Simulation summary

Mo2SSeTe2 (P3m1) (-1.5% (0001) biaxial strain) was studied in HSE06@PBE, where its theoretical Eg (direct) equals 1.186 eV.
Hg5SeTe4 (R3m) was studied in Stillinger-Weber (force field), where its isotropic shear modulus μ (Hill approximation) equals 15.06 GPa, its E_VRH equals 40.55 GPa, its elastic stiffness coefficient c11 equals 66.15 GPa, its elastic stiffness coefficient c12 equals 34.23 GPa, its elastic stiffness coefficient c13 equals 31.62 GPa and its elastic stiffness coefficient c33 equals 68.29 GPa.
Rb4PtPdF12 (R-3m) (under 6 GPa) was studied in PBE, where its average volume per atom equals 15 A^3/atom.
Within PBE+D3(BJ), SnO (Cmce) (Cmce symmetry prior to optimization) is found to have a theoretical Eg (direct) of 1.577 eV. As measured, SnO (P4/nmm) has a smallest direct gap of 2.5 eV.